First-principles data

Si adatom on Si/Ti-terminated C54 TiSi2(100), ideal cut, with a the shortest axis and c the longest by DFT-PBEsol (remark: not checked against measurements; this ideal face wouldn't be stable in equilibrium) → effective formation energy, measured from the perfectly stoichiometric bulk crystal at 300 °C -1.19 eV
atomic Al adsorbed on the Al-terminated (103) surface of Al3Nb (Strukturbericht D0_22), unreconstructed surface, lowest-energy termination by RPBE (remark: not checked against measurements; uses lower magnetic states in which it wasn't relaxed; this ideal face wouldn't be stable in equilibrium) → effective formation energy, measured from the perfectly stoichiometric bulk crystal at 300 °C 0.06 eV
adsorbed zirconium atom on the Al/Zr-terminated (100) facet of Zr3Al in the cubic L1_2 phase, most stable rearrangement of the surface atoms found with 1×1 periodicity by DFT-PBEsol (remark: not checked against measurements; its lowest form is Zr on Al's site plus Al adatom) → effective formation energy, measured from the perfectly stoichiometric bulk crystal at 300 °C 1.36 eV
silicon vacancy on the silicon-terminated (10-11) face of C40-type TaSi2, most stable rearrangement of the surface atoms found with 1×1 periodicity by DFT-PBEsol (remark: not checked against measurements; its lowest form is 2 × Si vacancy plus Si adatom) → effective formation energy, measured from the perfectly stoichiometric bulk crystal at 300 °C 0.42 eV